According to DFT (r2SCAN), rhombohedral CoNiGeSi3 (R3m) (+0.8% strain applied along the [0001] axis) has a cell volume per atom of 13 Å^3/atom.

According to hybrid DFT (HSE06), Ga3AlSb4 (Amm2) (+1.2% uniaxial strain along [001]) has a calculated E_gap of 0.8 eV.